| crystal | symmetry | case | theory | energy of formation [eV/atom] | measured |
|---|---|---|---|---|---|
| rhombohedral TiCr₃B₈ | R3m | - | r2SCAN meta-GGA | -0.5 | - |
| monoclinic Ir₂SiO₇ | C2/c | - | r2SCAN+rVV10 | -1.4 | - |
| monoclinic Cu₂FeF₆ | P2₁/c | - | HSE06 hybrid DFT | -2.1 | - |
| hexagonal BaGe₂NbN₅ | P6₃/mmc | spin polarisation off | r2SCAN meta-GGA | -0.6 | - |
| orthorhombic BaCoF₄ | Cmc2₁ | - | r2SCAN+U | -3.3 | - |
| ZnO | - | - | r2SCAN+rVV10 | -1.7 | formation enthalpy -348.28 kJ/mol (zincite, 298 K) |
| Ba3Mo2As4 | Cmmm | - | r2SCAN meta-GGA | -0.9 | - |
| Sr2ZnSiS5 | P21 | - | r2SCAN meta-GGA | -1.6 | - |
| trigonal SrLa₂SnTe₂ | P3̄m1 | - | r2SCAN meta-GGA | -1.6 | - |
| Ni2Pd3Au | Amm2 | - | r2SCAN meta-GGA | 0.0 | - |
| NiSe | P4/nmm | - | r2SCAN+rVV10 | -0.3 | NiSe (phase not stated): formation enthalpy -14.7 kcal/mol (precipitated) |
| orthorhombic ZrMnP₂S | Pbcm | - | r2SCAN+rVV10 | -0.9 | - |
| V2CrNi | P42/mmc | - | r2SCAN meta-GGA | -0.1 | - |
| cristobalite SiO₂ | P4₁2₁2 | - | r2SCAN meta-GGA | -3.0 | formation enthalpy -3.142 eV/atom (α-cristobalite, 298 K) |
| HgMnF5 | C2/c | - | r2SCAN+U+rVV10 | -2.2 | - |
| Mg3MnRu3Sb3O20 | Cmm2 | - | r2SCAN meta-GGA | -1.7 | - |
| rhombohedral Sn₂GeSi | R3m | - | r2SCAN meta-GGA | 0.1 | - |
| monoclinic CuGa₃O₅ | P2₁/m | - | r2SCAN meta-GGA | -1.8 | - |
| cubic FePdAl₂ | Pm3̄m | - | r2SCAN meta-GGA | -0.6 | - |
| monoclinic CdFe₂Te₄ | Pc | - | r2SCAN meta-GGA | -0.1 | - |
| trigonal MgZn₂P₂ | P3̄m1 | - | LAK | -0.5 | - |
| tetragonal Sr₃La₂Sb₄ | P4₁2₁2 | - | HSE06 hybrid DFT | -1.3 | - |
| monoclinic CSb₃ | C2/m | - | r2SCAN+rVV10 | 0.1 | - |
| tetragonal Ba₂TiNbO₆ | I4₁/amd | - | r2SCAN meta-GGA | -3.3 | - |